Compound & Case & Functional & Remark & ²⁵Mg quadrupolar coupling constant C_Q [MHz] \\
\hline
baddeleyite (zirconium(IV) oxide) & Mg_Zr-Ta_Zr pair, charge 0, spin 1/2, about C1 symmetry, nucleus: Mg with 6 O at 2.08 to 2.24 Å, part of the defect, 2.18 Å from the atom with the most spin & DD-PBE0 on HSE06 geometries & this charge is never the stable one; the sign means little, as η is near 1 & -4.64 \\